{"formula": "Mg2TaCu", "sg": "No. 139", "xc": "DFT (PBEsol)", "single-crystal elastic constant C33 [GPa]": 125.3, "single-crystal elastic constant C44 [GPa]": 77.19, "isotropic Poisson ratio (VRH)": 0.260, "longitudinal wave velocity of the polycrystalline aggregate [km s⁻¹]": 4.754, "speed of sound (shear waves, polycrystal) [km s⁻¹]": 2.707, "Debye temperature from elastic constants [K]": 348.9}